{"compound": "Ba5AuO", "space_group": "C2/c", "method": "r2SCAN", "principal EFG component Vzz at the Au site [×10²¹ V/m²]": 14.7, "Au quadrupolar asymmetry parameter ηQ": 0.89, "modulus of the gold nuclear quadrupole coupling e²Qq/h [MHz]": 194, "highest nuclear quadrupole resonance frequency of gold [MHz]": 109, "principal EFG component Vzz at the O site [×10²¹ V/m²]": 0.31, "O quadrupolar asymmetry parameter ηQ": 0.60}
{"compound": "RhIrGe2", "space_group": "P21/m", "method": "r2SCAN", "principal EFG component Vzz at the Ir site [×10²¹ V/m²]": 21.2, "Ir quadrupolar asymmetry parameter ηQ": 0.34, "modulus of the iridium nuclear quadrupole coupling e²Qq/h [MHz]": 418, "highest nuclear quadrupole resonance frequency of iridium [MHz]": 213}
{"compound": "Ba2Cu2Al", "space_group": "R-3m", "method": "r2SCAN+rVV10", "principal EFG component Vzz at the Ba site [×10²¹ V/m²]": -4.71, "Ba quadrupolar asymmetry parameter ηQ": 0.00, "modulus of the barium nuclear quadrupole coupling e²Qq/h [MHz]": 26.9, "highest nuclear quadrupole resonance frequency of barium [MHz]": 13.4, "principal EFG component Vzz at the Cu site [×10²¹ V/m²]": 6.70, "Cu quadrupolar asymmetry parameter ηQ": 0.00}
{"compound": "RbKAu2Te2", "space_group": "P-3m1", "method": "r2SCAN+rVV10", "principal EFG component Vzz at the Au site [×10²¹ V/m²]": 39.5, "Au quadrupolar asymmetry parameter ηQ": 0.00, "modulus of the gold nuclear quadrupole coupling e²Qq/h [MHz]": 522, "highest nuclear quadrupole resonance frequency of gold [MHz]": 261}
{"compound": "ThIrSi3", "space_group": "I4mm", "method": "r2SCAN", "principal EFG component Vzz at the Ir site [×10²¹ V/m²]": -4.34, "Ir quadrupolar asymmetry parameter ηQ": 0.00}
{"compound": "Cs2AgAuCl6", "space_group": "I4/mmm", "method": "r2SCAN+rVV10", "principal EFG component Vzz at the Au site [×10²¹ V/m²]": -4.67, "Au quadrupolar asymmetry parameter ηQ": 0.00, "modulus of the gold nuclear quadrupole coupling e²Qq/h [MHz]": 61.7, "highest nuclear quadrupole resonance frequency of gold [MHz]": 30.9}
{"compound": "NbPtTe5", "space_group": "Cmcm", "method": "r2SCAN+rVV10", "principal EFG component Vzz at the Pt site [×10²¹ V/m²]": -5.00, "Pt quadrupolar asymmetry parameter ηQ": 0.26}
{"compound": "Sr3Au2Zn2P4", "space_group": "P-3m1", "method": "r2SCAN", "principal EFG component Vzz at the Au site [×10²¹ V/m²]": 59.7, "Au quadrupolar asymmetry parameter ηQ": 0.00, "modulus of the gold nuclear quadrupole coupling e²Qq/h [MHz]": 790, "highest nuclear quadrupole resonance frequency of gold [MHz]": 395}
{"compound": "HgCdAt4", "space_group": "P-4m2", "method": "r2SCAN+rVV10", "principal EFG component Vzz at the Hg site [×10²¹ V/m²]": -4.29, "Hg quadrupolar asymmetry parameter ηQ": 0.00, "modulus of the mercury nuclear quadrupole coupling e²Qq/h [MHz]": 40.1, "highest nuclear quadrupole resonance frequency of mercury [MHz]": 20.1}
{"compound": "PdAuGa3", "space_group": "Immm", "method": "r2SCAN", "principal EFG component Vzz at the Au site [×10²¹ V/m²]": -6.08, "Au quadrupolar asymmetry parameter ηQ": 0.61}
{"compound": "Ba5PtAg", "space_group": "P21/m", "method": "r2SCAN", "principal EFG component Vzz at the Pt site [×10²¹ V/m²]": -6.65, "Pt quadrupolar asymmetry parameter ηQ": 0.24}
{"compound": "Sr6IrIn2", "space_group": "P21/c", "method": "r2SCAN", "principal EFG component Vzz at the Ir site [×10²¹ V/m²]": 5.40, "Ir quadrupolar asymmetry parameter ηQ": 0.69, "modulus of the iridium nuclear quadrupole coupling e²Qq/h [MHz]": 107, "highest nuclear quadrupole resonance frequency of iridium [MHz]": 57.3, "principal EFG component Vzz at the In site [×10²¹ V/m²]": 4.70, "In quadrupolar asymmetry parameter ηQ": 0.19}